{"formula": "KScTe2", "sg": "R-3m", "xc": "LAK", "energy of formation [eV/atom]": -1.37}
{"formula": "B2 IrAl", "sg": "Pm-3m", "xc": "AM05", "mean Fermi velocity [10⁵ m/s]": 3.986, "Drude plasma energy (mean over directions) [eV]": 4.344, "resistivity times mean free path, ρλ (mean over directions) [10⁻¹⁶ Ω m²]": 23.38}
{"formula": "Ni2Ga3", "sg": "P-3m1", "case": "-1% biaxial strain in the (0001) plane", "xc": "PBE", "density of states within about 0.2 eV of the Fermi level [states/eV per atom]": 0.273}
{"formula": "hcp silver", "sg": "P63/mmc, #194", "case": "at 4.5 gigapascals", "xc": "EAM (force field)", "remark": "without LO-TO splitting", "top optical phonon [cm-1]": 191}
{"formula": "half-Heusler ScAuSn", "case": "at 1 gigapascals", "xc": "PBEsol", "remark": "without LO-TO splitting", "top optical phonon [cm-1]": 212}
{"formula": "BaCd3O4", "sg": "Pm-3m", "xc": "r2SCAN", "remark": "doubtful", "density of states within about 0.4 eV of the Fermi level [states/eV per atom]": 0.077}
{"formula": "ZrTiC2", "sg": "P4/mmm, #123", "case": "1:1 superlattice", "xc": "r2SCAN", "resistivity from phonons at 300 K (in the basal plane) [μΩ cm]": 26.14, "resistivity from phonons at 300 K (along c) [μΩ cm]": 25.39, "electron-phonon coupling constant λ": 0.291, "electrons' mean free path at 300 K [nm]": 12.55}
{"formula": "TiZr2NbN4", "sg": "P-6m2, #187", "xc": "PBEsol", "lowest optical phonon at the zone centre (negative if imaginary) [cm⁻¹]": 116.4, "resistivity from phonons at 300 K (in the basal plane) [μΩ cm]": 77.08, "resistivity from phonons at 300 K (along c) [μΩ cm]": 21.05, "electron-phonon coupling constant λ": 0.645, "electrons' mean free path at 300 K [nm]": 3.717}
{"formula": "W2Si3", "sg": "I4/mmm, #139", "xc": "PBEsol", "energy of formation [eV/atom]": -0.22}
{"formula": "fluorite-type cobalt disilicide", "sg": "Fm-3m, #225", "case": "uniaxially strained by +1.5% along [001], zero transverse strain", "xc": "r2SCAN", "density of states within about 0.2 eV of the Fermi level [states/eV per atom]": 0.328, "mean Fermi velocity [10⁵ m/s]": 7.759, "Drude plasma energy (mean over directions) [eV]": 6.453, "Drude plasma energy (in the basal plane) [eV]": 6.420, "Drude plasma energy (along c) [eV]": 6.521, "resistivity times mean free path, ρλ (mean over directions) [10⁻¹⁶ Ω m²]": 9.501, "expt.": "unstrained CoSi2 (Fm-3m): plasma energy = 5.8 eV (optical)"}
{"formula": "3R-copper aluminum oxide", "case": "under uniaxial strain of +0.75% in the [11-20] direction", "xc": "PBEsol", "lowest optical phonon at the zone centre (negative if imaginary) [cm⁻¹]": 152.2, "mean lattice thermal conductivity at 300 K [W/(m K)]": 58.78, "lattice thermal conductivity across the c axis at 300 K [W/(m K)]": 53.07, "lattice thermal conductivity along the c axis at 300 K [W/(m K)]": 70.22, "mean lattice thermal conductivity at 300 K with a single isotope of each element [W/(m K)]": 59.59, "expt.": "unstrained CuAlO2 (delafossite, R-3m): thermal conductivity = 3.5 W/(m K) (298 K), thermal conductivity = 3.5 W/(m K) (298 K, bulk material)"}
{"formula": "ScAlN2", "sg": "R-3m, #166", "xc": "LDA", "hole mass (harmonic mean over directions) [m_e]": 0.483}